DFT results

cubic Ir7Ni in Fm-3m, No. 225, uniaxial strain ∥ [110]: +1.5% / r2SCAN meta-GGA / density of states within about 0.2 eV of the Fermi level: 0.816 states/eV per atom / spin polarisation near the Fermi level: -9.61 % / largest spin moment on one atom: 1.099 μB